- Mg5Bi2Sb8 (I4122): r2SCAN+rVV10 bulk elastic modulus 33 GPa
- wurtzite AlN (P63mc): r2SCAN formation energy per atom -1.64 eV/atom; vs experiment: formation enthalpy = -76.1 kcal/mol (298 K, dissociation pressure)
- MgNiPt2O6 (R3): r2SCAN+U calculated Eg (direct) 2.44 eV
- Y₃SiSe₂ (Immm), (150) surface: r2SCAN work function φ 2.97 eV
- ZrMg₄N₄ (P-1): r2SCAN percentage of the positive CTE contribution offset by negative-Grüneisen modes at room temperature (r2SCAN) 0.00 %, mean linear thermal expansion coefficient at room temperature within the full quasi-harmonic approximation (r2SCAN) 8.6 ppm/K
- AuVS2 (P63/mmc): r2SCAN magnetic moment per atom 0.00 μ_B/atom
- Li2LuYFe2H12 (I-42d), element: Li: r2SCAN, harmonic lowest zone-center optical phonon frequency from r2SCAN (imaginary modes shown as negative) 95 cm^-1, r2SCAN maximum zone-center phonon frequency without the nonanalytic correction 1883 cm^-1, lowest r2SCAN vibrational frequency among modes that double the unit cell (negative for an imaginary mode) 73 cm^-1, max. imag. phonon freq. (r2SCAN, listed as negative, 0 if none) 0 cm^-1, maximum phonon wavenumber at the r2SCAN level 1884 cm^-1, first moment of the normalized r2SCAN phonon density of states 842 cm^-1
- PaFrO₃ (Pm-3m): r2SCAN elastic shear modulus 72 GPa, elastic modulus 185 GPa
- calcium ferrite-type Sc₂SrO₄: r2SCAN pressure derivative of the average refractive index (dn/dP) 0.93 10⁻³ per GPa, maximum stress-optic coefficient 1.18 per TPa, maximum acousto-optic figure of merit M2 for longitudinal waves 0.11 10⁻¹⁵ s³/kg, highest value of the Brillouin figure n⁷p²/(ρv) 13.0 10⁻⁹ m² s/kg
- Ti₃Y₂O₉ (Pnma): r2SCAN ε∞ 5.51, lowest optical phonon frequency at Γ -126 cm^-1, highest zone-centre vibrational frequency including the LO shift 870 cm^-1
- Au₃Pd₂ (C2/m), spin-orbit: if heavy: the Boltzmann equation for a metal (r2SCAN, scaled by Ziman's formula, with PBEsol's spin-orbit correction) resistivity due to phonon scattering at 77 K, calculated with Ziman's formula 0.55 μΩ·cm
- Li2WN2 (P63/mmc), temperature: 300: HSE06 HSE06 κph(300 K) along the crystallographic c axis from the Peierls–Boltzmann equation 13.79 W/(m·K)
- Ni2TeS3 (R-3m): r2SCAN+rVV10, Reuss's bound at 300 K r2SCAN Reuss-averaged bulk modulus at room temperature 58.6 GPa
- RuSr₃O₅ (P4/mmm), double counting: following, bands: r2scan, kelvin: 600, wavelength: 633: r2SCAN+DMFT at 600 K with no U on the anions paramagnetic gap from the DMFT optics calculation 0.0 eV, 633 nm optical reflectivity within DMFT 10 %, optical absorption coefficient α at λ = 633 nm (DMFT) 4.1 per μm, ratio of DMFT to DFT optical spectral weight up to 0.5 eV 81 %, DMFT solar absorptance of a flat metal surface 72 %, visible light transmittance of a 10 nm film (DMFT) 87 %
- CeBaO₃ (R-3): r2SCAN elastic shear modulus 31 GPa, elastic modulus 84 GPa
- GaLu₃N (Pm-3m), spin-orbit: if heavy: Ziman's formula (on r2SCAN's electron-phonon coupling, with PBEsol's spin-orbit correction) r2SCAN phonon-limited temperature coefficient of resistivity α at room temperature with any correction for spin-orbit coupling 0.371 % per K
- WNb₂ThO₁₀ (Cmm2): TASK calculated Eg^dir − Eg (TASK) 0.02 eV
- ZrY₂N₃ (C2/m): r2SCAN polarization contrast in reflectance at 555 nm 1 points
- HfI₂ (P6₃/mmc), carriers: holes: a thermal average over PBEsol's bands (fitted to HSE06's, with spin-orbit coupling) valence-band conductivity effective mass based on HSE06 bands 0.380 m_e
- BaCu14O8 (F222): r2SCAN+U formation energy per atom -0.77 eV/atom
- Hf3TiNi4Ge4 (P-43m): r2SCAN ρ 9.57 g/cm^3, energy above the lowest-energy combination of other phases 8 meV/atom, energy of cohesion 5.61 eV/atom
- NaF₃ (P-3c1): r2SCAN atomic volume 11.7 A^3/atom
- Li2Cu5S5 (C2): r2SCAN energy above the lowest-energy combination of other phases 26 meV/atom, DOS(EF) 0.54 per eV per atom
- Ta3Nb3V2Ir8Ge8 (P-4): r2SCAN calculated Eg (direct) 0.83 eV